| formula | symmetry | theory | result |
|---|---|---|---|
| Ga2Ni7Ge2 | P-6m2 | r²SCAN | ⟨V_Bader⟩(Ni) 11.5 Å³; ⟨V_Bader⟩(Ga) 12.7 Å³; ⟨V_Bader⟩(Ge) 13.5 Å³ |
| PaCoPbO5 | C2/c | r²SCAN+U | highest spin moment in any atom-centred sphere 2.86 μB |